rVV10 run on ZnHg5Te6 [I222] (remark: doubtful: it includes the strain energy of another functional's geometry) finished: ZnTe–HgTe mixing energy (P6422 endmembers as reference) = -4.591 meV atom⁻¹
PBEsol run on ZnHg2Te3 [I212121] (remark: doubtful: the cell and its end members may not have kept one structure) finished: ZnTe–HgTe mixing energy (P6422 endmembers as reference) = 8.912 meV atom⁻¹
mBEEF run on Zn₂HgTe₃ [#24] (remark: doubtful: it includes the strain energy of another functional's geometry) finished: ZnTe–HgTe mixing energy (P6422 endmembers as reference) = 13.88 meV atom⁻¹